Simulation summary

LDA run on LiNi5Si2 (P4/mmm) finished: formation energy = -0.6 eV/atom
r2SCAN run on Na2LiBN2 (P4_2/mnm) finished: formation energy = -0.7 eV/atom
r²SCAN+U+rVV10 run on MnCl (P21/m) finished: formation energy = -0.9 eV/atom
r2SCAN run on Co2PdPt (I-4) finished: formation energy = 0.0 eV/atom